According to r2SCAN, a neutral oxygen monovacancy (3-fold site) in orthorhombic MnPt<sub>3</sub>O<sub>6</sub> (space group Cmmm) (30-atom cell, μ<sub>i</sub> = μ<sub>i</sub>(pure element)) (remark: not the ground state) has a defect formation energy of 2.53 eV.

At the r2SCAN level, a neutral aluminum monovacancy in orthorhombic Ag<sub>3</sub>GaAl<sub>2</sub> (space group Pmmn) (24-atom cell, μ<sub>i</sub> = μ<sub>i</sub>(pure element)) (remark: doubtful) shows a defect formation energy of 0.56 eV.

According to r2SCAN, a neutral yttrium monovacancy in a sheet of YFBr<sub>2</sub> (36-atom cell, μ<sub>i</sub> = μ<sub>i</sub>(pure element)) has a defect formation energy of 12.89 eV.

At the MS-B86bl level, a neutral aluminum interstitial in monoclinic Al<sub>8</sub>PAs<sub>5</sub>Sb<sub>2</sub> (space group Pm) (48-atom cell, μ<sub>i</sub> = μ<sub>i</sub>(pure element)) (remark: doubtful: it includes the strain energy of another functional's geometry) shows a defect formation energy of 3.03 eV.

According to PBEsol, a neutral Sb interstitial in Hf2ZrNi4Sb4 (space group I-42m) (33-atom cell, from the pure elements) has a defect formation energy of 1.58 eV.

According to PET-OMat-S (machine-learned potential), a neutral scandium monovacancy (5-fold site) in tetragonal Sc<sub>5</sub>Se<sub>4</sub> (space group I4/m) (27-atom supercell, Sc-rich conditions) has a defect formation energy of 0.68 eV.

At the HSE06 level, a neutral Se vacancy (next to 1 Cu and 2 Sb) in BaCu2Sb2Se6 (space group P-1) (33-atom cell, from the pure elements) (remark: doubtful: it includes the strain energy of another functional's geometry) shows a defect formation energy of 1.22 eV.

At the r2SCAN level, the neutral copper interstitial in rhombohedral Ga<sub>6</sub>AlPAs<sub>6</sub> (space group R3m) (42-atom cell, μ<sub>i</sub> = μ<sub>i</sub>(pure element)) shows a defect formation energy of 2.20 eV.

At the PET-OMat-S (machine-learned potential) level, neutral aluminum on the gallium site in tetragonal GaAlN<sub>2</sub> (space group P4/nmm) (32-atom cell, μ<sub>i</sub> = μ<sub>i</sub>(pure element)) shows a defect formation energy of -2.47 eV.

According to HSE06, a neutral aluminum monovacancy in monoclinic Zr<sub>6</sub>AlC<sub>4</sub> (space group P2<sub>1</sub>/m) (44-atom cell, μ<sub>i</sub> = μ<sub>i</sub>(pure element)) (remark: doubtful: it includes the strain energy of another functional's geometry) has a defect formation energy of 2.39 eV.

According to r2SCAN+D4, a neutral Cd-on-Te antisite (site 3 of 6) in MgCd2Zn3Te6 (space group Pmm2) (24-atom cell, from the pure elements) has a defect formation energy of 3.61 eV.

According to r2SCAN+rVV10, a neutral oxygen monovacancy (next to 4 Y) in rhombohedral Y<sub>6</sub>IrO<sub>12</sub> (space group R-3) (38-atom cell, μ<sub>i</sub> = μ<sub>i</sub>(pure element)) has a defect formation energy of 2.71 eV.

At the mBEEF level, a neutral Pd-on-Rh antisite in LaRhPdGa2 (space group P4/nmm) (30-atom cell, from the pure elements) (remark: doubtful: it includes the strain energy of another functional's geometry) shows a defect formation energy of 0.13 eV.

At the PBEsol level, neutral tungsten on the yttrium site in orthorhombic YWO<sub>4</sub> (space group Cmmm) (24-atom cell, μ<sub>i</sub> = μ<sub>i</sub>(pure element)) shows a defect formation energy of 5.45 eV.

According to r2SCAN+D3(BJ), a neutral sulfur monovacancy in tetragonal CaSO<sub>4</sub> (space group I4<sub>1</sub>/a) (24-atom cell, μ<sub>i</sub> = μ<sub>i</sub>(pure element)) has a defect formation energy of 10.03 eV.

According to r2SCAN, a neutral selenium interstitial in monoclinic SrYAgSe<sub>3</sub> (space group C2/m) (36-atom cell, μ<sub>i</sub> = μ<sub>i</sub>(pure element)) has a defect formation energy of 0.45 eV.